Computed values

GaCuTe₂ (Pm) / rev-vdW-DF2 / average distance from the Ga site to its 8 nearest neighbors: 2.835 angstrom